PBEsol run on CuNiSn₈ (C222) finished: volume = 23 Å³/atom
PBEsol run on NaP3 (C2/m) finished: volume = 29 Å³/atom